low-density amorphous structure of InGaZnO4 at 4.75 grams per cubic centimetre, Ga atom (bonded to 5 O; 3.46 Å from the defect) at an O vacancy holding one H (charge -1; as H on metal; the missing O was bonded to 1 Ga and 3 Zn; nearest metals Ga at 1.7 Å, Zn at 1.8 Å, Zn at 2.1 Å, Ga at 3.7 Å and In at 3.7 Å)
functional: LAK on r²SCAN geometries
remark: such values missed their lab check; a learned potential made the glass; it may ionize in a larger cell; metals trap two of the electrons, and in HSE06 such forms are almost never as stable as charge +1
C_Q(⁷¹Ga): -9.6 MHz